Calculated properties

## 1T-hafnium diselenide
HSE06@PBE results
computed band gap: 1.04 eV
measured: band gap 1.13 eV (CdI2 type, indirect, optical absorption)

## rocksalt rubidium hydride [Fm-3m], Na-for-Rb substitution, 1/27 substitution
LDA results
remark: doubtful: it includes the strain energy of another functional's geometry
substitution energy: 0.47 eV